First-principles data

With r²SCAN, for the best-conducting or the mean polarisation, we obtain for intermetallic NbPdZn$_2$ [Fm$\bar{3}$m] (remark: above a zero of ε1 at 0.22 eV that is too damped to count) an energy of the lowest plasmon for the best-conducting or the mean polarisation of 13.28 eV.

With r²SCAN, for the best-conducting or the mean polarisation, we obtain for D023 Ag$_3$Mg an energy of the lowest plasmon for the best-conducting or the mean polarisation of 7.40 eV.